[GAM] CaSiS₃ (No. 221): bulk modulus = 71 GPa